Compound  Space group  System  Theory  Result
InGaS2  P63mc  sheet, 2 layers  r2SCAN+D4  electron effective mass 0.22 electron masses
ScTiN  Pnma  -  r2SCAN+rVV10  density of states within about 0.4 eV of the Fermi level 0.719 states/eV per atom